Calculated properties

1. Ta(NMe2)5 adsorbed on hydroxylated monoclinic HfO2(-111), with 2.3 terminal OH and 2.3 bridging OH per nm², associative (non-dissociative) adsorption at 0.76 nm⁻²: r2SCAN+rVV10 (remark: at best metastable, as a reacted form is lower in r2SCAN+rVV10) shortest Ta-O bond length between adsorbate and surface 2.29 Å, closest H···N hydrogen-bonding contact, surface O-H as donor 1.84 Å, largest change in Ta-N bond length on adsorption 0.104 Å, largest change in C-H bond length on adsorption 0.017 Å, largest change in C-N bond length on adsorption -0.015 Å
2. TaCl5 adsorbed on Ru(0001), with a quarter layer of O in hcp hollows (2×2), coverage 0.99 per nm², intact: rev-vdW-DF2 shortest Ta-O bond length between adsorbate and surface 2.02 Å
3. Ta(NMe2)5 adsorbed on hydroxylated monoclinic ZrO2(-111), with 4.5 bridging OH per nm², associative (non-dissociative) adsorption at 0.75 nm⁻²: r2SCAN+rVV10 (remark: at best metastable, as a reacted form is lower in r2SCAN+rVV10; a bond of the surface opens) shortest Ta-O bond length between adsorbate and surface 2.19 Å, closest H···N hydrogen-bonding contact, surface O-H as donor 1.83 Å, largest change in Ta-N bond length on adsorption 0.092 Å, largest change in C-N bond length on adsorption -0.023 Å, largest change in C-H bond length on adsorption 0.019 Å
4. TaF5 adsorbed on α-cristobalite SiO2(101) with 2.4 –OSi(CH3)3 and 2.4 –OH per nm², associative (non-dissociative) adsorption at 0.61 nm⁻²: r2SCAN+rVV10 (remark: distant slab atoms move, so it may depend on the cell's size; one of several forms of this termination) shortest Ta-O bond length between adsorbate and surface 2.22 Å, closest H···F hydrogen-bonding contact, surface O-H as donor 1.89 Å, largest change in Ta-F bond length on adsorption 0.060 Å
5. Ta(OEt)5 adsorbed on hydroxylated α-Al2O3(0001), with 15.3 bridging OH per nm², coverage 0.73 per nm², intact: r2SCAN+rVV10 shortest Ta-O bond length between adsorbate and surface 2.18 Å, shortest O-H···O hydrogen bond length, from surface H to acceptor O 1.79 Å, largest change in Ta-O bond length on adsorption 0.068 Å, largest change in C-O bond length on adsorption 0.013 Å